Computed values

formula	space group	case	method	result
Y2WO6	P42/mnm	Mo substituting for W, 1 in 4	r2SCAN	a 4.960 angstrom; lattice parameter c 9.918 angstrom; mean distance between the dopant and its 6 nearest neighbours 1.928 angstrom; relative change in volume per atom -0.128 %
MgCoNi2C	P4/mmm	V_C⁰, 30 atoms per supercell	r2SCAN	average outward displacement of the defect's nearest neighbors -0.060 angstrom; maximum host-atom displacement 0.132 angstrom